* SrGa2Si2O8 (space group P21/c), (010) surface, ending in O (out of 3 O) over GaSiO2, 2 O (out of 3 O) and O: DFT-r2SCAN surface formation energy 1.07 J m-2